Calculated properties

clean RuAl(110), Cl atom (bonded to Ta) of intact adsorbed TaCl5, coverage 1.00 per nm²
functional: RPBE ΔSCF on r2SCAN+rVV10 geometries
remark: not checked against measurements; at best metastable, as a reacted form is lower; a charge-transfer final state, so the main line may lie higher
ΔE_B(Cl 2p3/2) + Φ(adsorbate-free surface), relative to the average over 5 Cl bonded to Ta in gaseous TaCl5: -3.57 eV

clean monoclinic HfO2(-111) slab, Cl atom (in Cl3Si; bonded to Si; one of 2 alike) of the adsorbed product of the step SiCl4 → SiCl3* + Cl*, coverage 0.76 per nm²
functional: HSE06 ΔSCF on r2SCAN+rVV10 geometries
remark: not checked against measurements; the product may have lower forms
Cl 2p3/2 XPS chemical shift referenced to the Cl atom bonded to Si in the free SiCl4 molecule: -1.07 eV

hydroxylated bixbyite In2O3(111) substrate with 3.4 × 10¹⁴ bridging OH groups/cm², Cl atom (bonded to In of the surface) of reacted HfCl4 (split into Cl3Hf (on In and O) and Cl (on In)), coverage 0.56 per nm²
functional: PBEsol ΔSCF on r2SCAN+rVV10 geometries
remark: not checked against measurements; other products may be lower
Cl 2p3/2 XPS chemical shift referenced to the Cl atom bonded to Hf in the free HfCl4 molecule: -4.04 eV

bare Ir(111), Cl atom (bonded to W) of intact adsorbed WOCl4, coverage 0.98 per nm²
functional: RPBE ΔSCF on r2SCAN+rVV10 geometries
remark: not checked against measurements; partly dissociated, with a bond stretched by over 18%; at best metastable, as a reacted form is lower; a charge-transfer final state, so the main line may lie higher
BE(Cl 2p3/2) + Φ(adsorbate-free surface) − BE(Cl 2p3/2, Cl bonded to W in WOCl4 gas): -2.43 eV